Within DFT (r2SCAN), the complex formed by a substitutional Ti impurity at the Hf site and a Hf vacancy in tetragonal hafnium(IV) silicate (No. 141) (q = -2) (remark: such values missed their lab check) is found to have an initial-state Si 2p binding-energy shift from the perfect crystal (one atom 4.0 Å from the defect's centre) of -0.43 eV.